1. ordered Zr$_{0.5}$Ti$_{0.5}$Cu$_{2}$In (P4/mmm): PET-OMat-S (machine-learned potential) lowest optical phonon at the zone centre (negative if imaginary) 52.83 cm⁻¹
2. K$_{2}$BaTa$_{2}$O$_{7}$ (I4/mmm): HSE06 lowest optical phonon at the zone centre (negative if imaginary) 69.84 cm⁻¹
3. Cd$_{2}$HgSe$_{3}$ (Cc), (001) biaxial strain, ε = -0.75%: PBEsol lowest optical phonon at the zone centre (negative if imaginary) 24.77 cm⁻¹
4. fergusonite LaNbO$_{4}$ (C2/c), (010) biaxial strain, ε = +1%: r2SCAN lowest optical phonon at the zone centre (negative if imaginary) 98.22 cm⁻¹, mean electronic relative permittivity 4.392, long-wavelength refractive index (mean over directions) 2.096; vs expt.: unstrained LaNbO4 (fergusonite, C2/c): refractive index 2.077 (single crystal, least principal value)
5. InGeAsS (P3m1): r²SCAN+D3(BJ) lowest optical phonon at the zone centre (negative if imaginary) 50.97 cm⁻¹
6. W$_{2}$Mo (Cmcm): HSE06 lowest optical phonon at the zone centre (negative if imaginary) 120.0 cm⁻¹
7. 4H-SnS$_{2}$, +2.25% shear deformation between [1$\bar{1}$00] and [11$\bar{2}$0]: optB88-vdW lowest optical phonon at the zone centre (negative if imaginary) 30.84 cm⁻¹
8. Al$_{2}$Se$_{2}$Te (I4$_{1}$md), -4.5% uniaxial strain parallel to [100]: r2SCAN lowest optical phonon at the zone centre (negative if imaginary) 52.75 cm⁻¹, mean electronic relative permittivity 5.466, long-wavelength refractive index (mean over directions) 2.338